Calculated properties

LuWB4 (space group P6/mmm)
functional: HSE06
net spin moment: 0.00 μB/atom